compound  symmetry  system  experimental value  functional  calculated bandgap energy [eV]
LaScTa2O8  C2  -3% biaxial strain in the (100) plane  -  HSE06  5.35
CdSr2O3  Imm2, No. 44  -  -  OFR2  1.58
TaNbAu2  P4/mmm  -  -  HSE06  0.00
rock-salt ZnO  Fm-3m  +0.75% uniaxial strain along [001]  unstrained ZnO (hexagonal): band gap 3.3 eV (298 K, direct, approximate)  HSE06  2.48
K2TiTeO6  Fm-3m  -  -  r2SCAN+D3(BJ)  2.04
V2ZrS4Se2  P-3m1, No. 164  -2.25% isotropic strain within the (0001) plane  -  rVV10  0.00
Ca3At2I4  P-1  -  -  HSE06+D3  4.53
AlSc2N3  Immm, No. 71  +3.6% axial strain along [010] at fixed cross-section  -  r2SCAN  0.99